ordered LiSn0.5Si0.5S2 in I-42m by r²SCAN → density 3.01 g/cc, decomposition energy ΔEd (compound minus competing phases) 31 meV atom⁻¹, cohesive energy 3.86 eV/atom
CaRu2Ge2 in I4/mmm by r²SCAN → density 7.13 g/cc, decomposition energy ΔEd (compound minus competing phases) -78 meV atom⁻¹, cohesive energy 5.05 eV/atom, total DOS at the Fermi energy 0.38 per eV per atom
Fe4OF6 in C2/c by r2SCAN+U → density 4.62 g/cc, decomposition energy ΔEd (compound minus competing phases) 36 meV atom⁻¹
gallium antimonate in P2_1/c by r²SCAN → density 6.54 g/cc, decomposition energy ΔEd (compound minus competing phases) -100 meV atom⁻¹, cohesive energy 4.59 eV/atom [observed: GaSbO4 (tetragonal, P42/mnm): density = 6.54 g/cm³ (powder, experimental density)]
MoYB4 in Pbam by r²SCAN → density 5.96 g/cc, decomposition energy ΔEd (compound minus competing phases) -41 meV atom⁻¹, cohesive energy 6.43 eV/atom
In2Ir in Fddd by r²SCAN → density 11.69 g/cc, decomposition energy ΔEd (compound minus competing phases) 29 meV atom⁻¹, cohesive energy 4.23 eV/atom, total DOS at the Fermi energy 0.49 per eV per atom
GaMg2AgSe4 in I-42m by r²SCAN → density 4.40 g/cc, decomposition energy ΔEd (compound minus competing phases) 6 meV atom⁻¹, cohesive energy 3.41 eV/atom
B2 ZnSc by PBEsol → density 5.09 g/cc, decomposition energy ΔEd (compound minus competing phases) -54 meV atom⁻¹, total DOS at the Fermi energy 0.99 per eV per atom